Calculated properties

Al7BN8 (Cm), vanadium (V, which isn't a vacancy) on B's site, an ordered alloy; DFT (r2SCAN); local magnetic moment on the V atom in charge state -1, within its PAW sphere 2.42 μB